At the derived from the RPA on formation and cohesion (on PBEsol's orbitals) level, CaCo₂Si₂ (I4/mmm, no. 139) shows an E_form(RPA) normalised by the number of Ca atoms of -2.62 eV.